DFT results

cubic niobium rhodium tin antimonide Nb4Rh4Sn3Sb (space group P-43m), +1% biaxial strain in the (111) plane by PET-OMat-S (machine-learned potential) (remark: without LO-TO splitting) => highest-frequency Γ mode without LO–TO splitting 222 cm-1
cubic Ca-La-Ag-Ga compound CaLaAgGa (space group F-43m) by r²SCAN => mean density of states in a window of roughly ±0.2 eV centred on EF 0.607 states/eV per atom, mean carrier speed at the Fermi energy 4.712 10⁵ m/s
B2NAs (space group R3m) by GFN1-xTB (tight binding) => minimum optical phonon frequency ω_min at the Γ point (imaginary modes negative) 111.8 cm-1
BaAgSn (space group P63/mmc) by HSE06 => enthalpy of formation -0.48 eV/atom
orthorhombic Cu-Ga compound Cu5Ga (space group Cmmm) by PBEsol (remark: without LO-TO splitting) => highest-frequency Γ mode without LO–TO splitting 241 cm-1
trigonal Al3 As5 In3 P1 (space group P3m1) by MACE-MPA-0 (machine-learned potential) => minimum optical phonon frequency ω_min at the Γ point (imaginary modes negative) 32.14 cm-1
TiCuZnAl (space group F-43m) by HSE03+SOC => computed band gap Eg 0.00 eV
monoclinic potassium indium chloride K2InCl5 (space group C2), on the lattice of K2InBr5 by PET-MAD-S 1.6 (machine-learned potential) => minimum optical phonon frequency ω_min at the Γ point (imaginary modes negative) 40.93 cm-1